Calculated properties

Q: What does WC give for Cs3ScF6 (space group Fm-3m) (remark: doubtful: it includes the strain energy of another functional's geometry)?
A: The formation energy is -3.27 eV/atom.

Task: estimate the r2SCAN meta-GGA result for rhombohedral Al₄CoCu₂ (112̄0) (space group R3̄m) (film thickness 5.5 Å).
Answer: mean distance to the nearest neighbour 2.451 Å, distance between the film's outermost nuclei 4.288 Å and shortest distance between two atoms 2.400 Å

Task: estimate the r2SCAN meta-GGA result for Mg substituting for Ag (MgAg) in 2H-silver nickelate (space group P6₃/mmc) (1 of 8 replaced).
Answer: density of states within about 0.4 eV of the Fermi level 0.378 states/eV per atom, spin polarisation near the Fermi level 99.02 %, net spin moment of the cell 9 μB and largest spin moment on one atom 1.188 μB

Task: estimate the DFT (PBEsol) result for In substituting for Mg (InMg) in tetragonal Mg₂SnTi (space group P4/mmm) (1 of 16 replaced).
Answer: density of states within about 0.4 eV of the Fermi level 0.673 states/eV per atom